compound  space group  case  method  remark  surface energy [J/m²]
Co2NiAl5  I4mm  (100) surface, 5.9 Å film  DFT (r2SCAN)  -  1.6
tetragonal C<sub>3</sub>HfTi<sub>2</sub>(110) surface  I4/mmm  13.3 Å thick layer  MACE-MPA-0 (machine-learned potential)  -  2.0
orthorhombic Mo<sub>8</sub>TaW<sub>3</sub>(001) surface  Immm  4.7 Å thick layer  hybrid DFT (HSE06)  doubtful: it includes the strain energy of another functional's geometry  4.1
YbAg2Si2  I4/mmm  (100) surface, 8.3 Å film  PET-OMat-S (machine-learned potential)  -  1.2
lautite (AsCuS)  Pnma  (110)-oriented surface, 7.1 Å thick layer  hybrid DFT (HSE06)  doubtful: it includes the strain energy of another functional's geometry  0.6
cubic CrMo(111) surface  Fd-3m  13.8 Å thick layer  PET-OMat-S+D3(BJ) (machine-learned potential)  -  4.0
tetragonal Al<sub>3</sub>V<sub>5</sub>(100) surface  I-4m2  9.2 Å thick layer  optPBE-vdW  doubtful: it includes the strain energy of another functional's geometry  2.2
monoclinic AlAsO<sub>4</sub>(100) surface  P2<sub>1</sub>  13.3 Å thick layer  DFT (PBEsol)  doubtful: a missing or small moment may come from starting with too little spin, or none  1.9
SnZnGe2O6  C2/c  (010) surface, 10.2 Å film  DFT (r2SCAN)  -  0.7
orthorhombic Cu<sub>2</sub>GeSe<sub>3</sub>(010) surface  -  5.8 Å thick layer  DFT (r2SCAN)  -  0.3
ε1-Cu<sub>3</sub>Ge(100) surface  Pmmn  4.2 Å thick layer  DFT (r2SCAN)  -  1.1
rhombohedral NbNi<sub>3</sub>(0001) surface  R-3m  12.8 Å thick layer  DFT (PBEsol)  -  2.4